amorphous phase of In-Ga-Zn-O with 3:2:1 cation stoichiometry, Zn atom (bonded to 4 O; 3.99 Å from the defect) at an O vacancy holding two H (charge 0; as two H on metals; the missing O was bonded to 2 In and 1 Zn; nearest metals In at 2.0 Å, Zn at 2.3 Å, In at 2.4 Å, Ga at 2.8 Å and Ga at 3.4 Å)
functional: HSE06 on r2SCAN geometries
remark: such values missed their lab check; a learned potential made the glass
C_Q (e²qQ/h) of ⁶⁷Zn: 25.9 MHz

YCl₃⁺ + H₂O + 2e⁻ channel in electron ionization of gas-phase YCl₃(OH₂)
functional: B2GP-PLYP-D3(BJ)//ωB97X-D3(BJ)
remark: not checked against measurements
thermodynamic threshold energy at 0 K: 11.81 eV

a-InGaZnO₄ model prepared by cooling at 3 K/ps, H atom (neighbours Zn at 1.64 Å (which has 3 O), In at 2.17 Å (5 O); nearest O at 2.58 and 2.75 Å) at an O vacancy holding one H (charge 0; as H on metal; the missing O was bonded to 2 In, 1 Ga and 1 Zn; nearest metals Zn at 1.9 Å, Ga at 1.9 Å, In at 2.0 Å, In at 2.4 Å and Zn at 3.2 Å)
functional: HSE06 on r2SCAN geometries
remark: not checked against measurements; a learned potential made the glass; it may ionize in a larger cell; this form is never the stable one in HSE06
¹H isotropic hyperfine coupling constant: 184 MHz
weakest principal hyperfine coupling to the hydrogen-1 nucleus: 180 MHz
¹H HFCC (intermediate-magnitude principal component): 183 MHz
largest-magnitude eigenvalue of the ¹H hyperfine matrix: 190 MHz

bare (001) surface of C54-TiSi₂, C atom (bonded to H, O and 2 C) of intact adsorbed iPrOH, surface concentration Γ = 0.64 nm⁻²
functional: r2SCAN ΔSCF on r2SCAN+rVV10 geometries
remark: not checked against measurements; the thin slab distorts; the surface is metastable, as it has a lower form
core-level C 1s binding-energy shift (relative to C bonded to H, O and 2 C in gaseous iPrOH, after adding the adsorbate-free surface's work function): -0.91 eV
initial-state part of the C 1s shift (relative to C bonded to H, O and 2 C in gaseous iPrOH, after adding the adsorbate-free surface's work function): 1.30 eV
final-state (screening) part of the C 1s shift (relative to C bonded to H, O and 2 C in gaseous iPrOH, after adding the adsorbate-free surface's work function): -2.21 eV

loss of one Br atom from adsorbed SiHBr₂ to the surface, forming SiHBr* and Br*, on Si-terminated MoSi₂(112) in the tetragonal phase
functional: harmonic transition-state theory on RPBE//rev-vdW-DF2
remark: the saddle is mainly another motion than the bond's breaking
log10 of the rate constant of the forward reaction in s⁻¹ at 200 °C: 8.6
log10 of the rate constant of the forward reaction in s⁻¹ at 300 °C: 9.2
log10 of the rate constant of the forward reaction in s⁻¹ at 400 °C: 9.7
lg(k_rev/s⁻¹) at 300 °C, site-normalised, unit coverages: 6.1

isolated Cd⁰–Hg⁰ atom pair, lowest-energy state found, with respect to the isolated atoms
functional: scalar-relativistic ωB97M-V
remark: not checked against measurements
E_int at R = 2.6 Å: 0.478 eV
E_int at R = 2.8 Å: 0.187 eV
E_int at R = 3 Å: 0.051 eV

gas-phase ion-pair formation e⁻ + Ru(Me-amd) → Ru⁺ + Me-amd⁻ + e⁻, Me-amd: N,N'-dimethylacetamidinato
functional: ωB97M-V//ωB97X-D3(BJ)
remark: not checked against measurements; a ground state's spin is unsure; an atom's spin-orbit lowering may be too small
thermodynamic threshold energy at 0 K: 8.17 eV

wurtzite Al₀.₆₇Sc₀.₃₃N containing 8.33 at.% gallium relative to total cations, (0001) film, biaxial strain ε = -3%, one Al₂₈Sc₁₆Ga₄N₄₈ quasirandom cell, lowest-lying unconstrained +P to −P path found, 48 f.u.
functional: DFT (r2SCAN)
remark: not checked against measurements
energy barrier for polarization reversal: 66.0 meV per formula unit

YPtAs (P63/mmc), r2SCAN structure
functional: HSE06 + Boltzmann transport with a constant relaxation time
remark: the same calculation in r2SCAN missed its lab check on Hall coefficients for a constant mean free path; so anisotropic that a polycrystal's value can lie far from the mean
ordinary low-field Hall coefficient RH for B ∥ a at 295 K (negative for electrons): -3.14 ×10⁻¹⁰ m³/C
normal Hall coefficient at 295 K in a weak magnetic field parallel to c (negative for n-type conduction): 33.5 ×10⁻¹⁰ m³/C
ordinary Hall effect (OHE) coefficient averaged over orientations at 295 K (weak field, negative for electrons): 9.08 ×10⁻¹⁰ m³/C

cubic iridium (Fm3̄m, #225), freestanding (110) thin film (t = 0.68 nm), 5 ML thick
functional: PBEsol on rescaled r2SCAN geometries
remark: functionals differ widely on its moments
maximum atomic magnetic moment: 0.00 Bohr magnetons

parallel bilayer of CdI2-type PbCl2 on InSe sliding from AbbA BcA to AbbA CaB stacking, site letters run upward, cations lowercase and anions uppercase, layers constrained to equal in-plane lattice constants
functional: rev-vdW-DF2
remark: not checked against measurements
unit-cell parameter: 4.101 angstrom
change in the electrostatic potential rise from the vacuum below to the vacuum above: -55.1 mV
switchable 2D polarisation (half the magnitude of the change in vertical dipole per unit area): 0.244 pC/m

bulk SnO₂ (P42/mnm) in which Se substitutes for 2.08 mol% of the O (dopant density 1.1×10²¹ cm⁻³), periodic array of neutral dopants, at the undoped r2SCAN lattice, site symmetry m, no spin-orbit coupling
functional: TASK on r2SCAN geometries
remark: not checked against measurements; another form is close in energy, and other methods may prefer it
number of free carriers per dopant atom in the host bands: 0.00

4 atomic planes of cubic (rock-salt) TaC(001) sandwiched between two fcc Rh(111) electrodes, bottom/middle/top, surface cell ratio 5:3:5, ε_max = 2.9%, in-plane rotation of close-packed rows between adjacent crystals 14° (lower interface), 14° (upper interface), leads co-oriented
functional: DFT (r2SCAN)
remark: an idealized interface
interlayer spacing between the lower Rh and the TaC: 2.22 angstrom
smallest rhodium-carbon distance between the lower Rh and the TaC: 2.07 angstrom
smallest rhodium-tantalum distance between the lower Rh and the TaC: 2.57 angstrom

adsorbed N₂H₄ on bare W(110), adsorbed as the whole molecule, 0.88 per square nanometre
functional: vdW-DF2
shortest N(adsorbate)-W(surface) bond length: 2.37 angstrom

SiMe3(OEt) adsorbed on dried amorphous SiO2, with strained, exposed Si and 1.4 free OH per nm², adsorbed as the whole molecule, 0.69 per square nanometre
functional: RPBE-D3//r2SCAN+rVV10
remark: the same calculation in r2SCAN+rVV10 missed its lab check; one small patch, and a learned potential made the glass; the surface is metastable, as it has a lower form
binding energy to the surface (negative if bound): -1.36 eV

B20 rhodium germanide, geometry optimized at the r²SCAN level
functional: LAK + Boltzmann transport with a constant mean free path
remark: the same calculation in r2SCAN missed its lab check; the mean Hall coefficient's sign depends on the scattering that is assumed
ordinary RH at 295 K (low-field limit, negative if electron-like): 24.2 ×10⁻¹⁰ m³/C

bare NiSi(010), in the setting Pnma, whose b is the shortest axis, surface Si atom (bonded to 4 Ni and Si, and to F of the adsorbate; 0.1 Å above the adsorbate-free surface's top heavy atom; one of 2 alike) beside reacted F2 (split into 2 × F (on Si)), coverage 0.89 per nm²
functional: r2SCAN on r2SCAN+rVV10 geometries
remark: the thin slab distorts; the surface is metastable, as it has a lower form; other products may be lower
net Bader charge of the silicon atom in the ground state: 1.07 e
q_Bader(Si) with the core hole (hole charge included): 0.41 e

180° domain wall on the (314̄0) plane in wurtzite SiC, an IDB* broken by a kink at every 3.5 cells, which steps forward by shifting these kinks along
functional: DFT (r2SCAN)
remark: not checked against measurements
domain wall formation energy (DWE): 512.5 mJ/m²
Peierls energy barrier for one-step translation of the whole domain wall: 281.5 mJ/m²
ΔP between the adjacent domains: 381.9 μC/cm2

bare (101̄0) surface of wurtzite ZnO, ligand transfer O* + COCl2 → O-COCl* + Cl*, which hands Cl to a top Zn atom (originally bonded to 3 O), 1.34 nm^2 surface supercell
functional: RPBE//r2SCAN+rVV10
remark: not checked against measurements
E_ads of the reactant prior to reaction (more negative = stronger binding): 0.11 eV
energy of reaction, separated reactants to product: -1.97 eV

Rh(111) (clean surface), C atom (bonded to 3 H and Al) of intact adsorbed AlMe3, surface concentration Γ = 1.01 nm⁻²
functional: RPBE ΔSCF on r2SCAN+rVV10 geometries
remark: its lab check passed, but had no case like this
C 1s core-level binding energy (CLBE, Fermi-level reference, aligned to one measured peak): 283.34 eV

amorphous oxide of Ga and Zn in the atomic ratio 1:1, O atom (bonded to 3 Zn; 3.12 Å from the defect) at interstitial H (charge -1; as a hydroxyl; nearest metals Zn at 2.5 Å, Ga at 2.6 Å, Zn at 2.6 Å, Zn at 2.6 Å and Zn at 2.6 Å)
functional: LAK on r2SCAN geometries
remark: such values missed their lab check; a learned potential made the glass; it may ionize in a larger cell; metals trap two of the electrons, and in HSE06 such forms are almost never as stable as charge +1; includes a lasting rearrangement of the glass
C_Q(¹⁷O): 4.75 MHz

monoclinic hafnia, Wᵢ, charge +2, atom: Hf with 7 O at 2.04 to 2.31 Å and 1 W at 2.55 Å, 2.5 Å from the defect
functional: HSE06 ΔSCF on r2SCAN geometries
remark: such values missed their lab check, which had only other elements; the frozen core may make Hf's shifts 10 to 20% too large
Hf 4f BE shift vs. pristine crystal: -0.73 eV

[Ce(HO₂)₃(H₂O)₃] dissolved in water, roughly tricapped trigonal prismatic, doublet, ligand bound by 3 O and 3 OH, protonated at coordinated O ×3; ligand, in any protonation state: peroxide
functional: B3LYP-D4/C-PCM with no outer waters
shortest bond length d(Ce–O) between the Ce centre and the ligand: 2.368 angstrom
longest bond length from Ce to the ligand's O: 2.388 Å
shortest bond length from Ce to the ligand's OH: 2.594 Å
longest bond length from Ce to the ligand's OH: 2.608 Å
shortest Ce–Ow bond distance: 2.631 angstrom
longest Ce–water bond distance: 2.660 angstrom

amorphous oxide of In and Ga in the atomic ratio 3:1, O atom (bonded to 2 In and 1 Ga; 3.01 Å from the defect) at an O vacancy (charge +2; the missing O was bonded to 3 In and 1 Ga; nearest metals In at 2.4 Å, In at 2.4 Å, In at 2.7 Å, Ga at 3.0 Å and Ga at 3.5 Å)
functional: DFT (r2SCAN)
remark: such values missed their lab check; a learned potential made the glass; includes a lasting rearrangement of the glass
C_Q(¹⁷O): 5.19 MHz
η (EFG): 0.72